1. 2H-WSe2, V_Se–Cl_Se complex, 2H polytype, at the measured lattice, charge -1, atom: Cl with 3 W at 2.43 to 2.45 Å, part of the defect: PBEsol ΔSCF on r²SCAN geometries (remark: such values missed their lab check, which had only other elements) Cl 2p BE shift referenced to the chlorine-on-selenium defect with charge +1 -0.95 eV
2. monoclinic ZrO2, F_i–Cl_O complex, charge +2, on the O site with 3 Zr at 2.05 to 2.16 Å, atom: Cl with 2 O at 1.78 to 2.05 Å and 5 Zr at 2.47 to 3.23 Å, part of the defect: HSE06 ΔSCF on r²SCAN geometries (remark: such values missed their lab check, which had only other elements) Cl 2p BE shift referenced to the chlorine-on-oxygen defect with charge +1 2.06 eV
3. alpha-Al2O3 (R-3c), Cl on O's site next to Si on Al's site, charge 0, atom: Cl with 3 Al at 2.12 to 2.21 Å and 5 O at 2.64 to 2.70 Å, part of the defect: PBEsol ΔSCF on r²SCAN geometries (remark: such values missed their lab check, which had only other elements) Cl 2p BE shift referenced to the chlorine-on-oxygen defect with charge +1 -1.15 eV
4. Si, Cl_i–Sb_Si complex, charge 0, atom: Cl with 1 Si at 2.08 Å and 1 Sb at 2.69 Å, part of the defect: HSE06 ΔSCF on r²SCAN geometries (remark: such values missed their lab check, which had only other elements; one k-point can split like atoms by about 0.3 eV) Cl 2p core-level shift with respect to the chlorine interstitial in the +1 charge state -1.52 eV
5. 4H-SiC (P63mc), N_C–Cl_C complex, 4H polytype, charge 0, on the C site with 4 Si at 1.88 to 1.90 Å, atom: Cl with 4 Si at 2.18 to 2.69 Å and 1 N at 2.80 Å, part of the defect: r²SCAN ΔSCF (remark: such values missed their lab check, which had only other elements) Cl 2p BE shift referenced to the chlorine-on-carbon defect with charge +3 -2.12 eV, initial-state Cl 2p binding-energy shift with respect to the Cl_C defect with charge +3 -2.26 eV, Cl 2p XPS shift due to final-state effects (referenced to chlorine substituting for carbon in the +3 charge state) 0.14 eV